Calculated properties

Q: What does r²SCAN give for the ordered Sn0.1Si0.9 (121) surface (I-4)?
A: The surface energy is 1.50 J/m2.

Task: estimate the DFT-LDA result for Pd5Hg (C2/m).
Answer: calculated band gap 0.00 eV